| crystal | case | method | r(Hf-I) [Å] | distance from adsorbate Hf to the bonded surface N atom [Å] | height along the surface normal, measured from the adsorbate-free slab's topmost heavy atom [Å] |
|---|---|---|---|---|---|
| clean TiN(100) surface | Hf atom (bonded to 4 I, and to N of the surface) of intact adsorbed HfI4, surface coverage 0.86 nm⁻² | r²SCAN+rVV10 | 2.83 | 2.05 | 2.2 |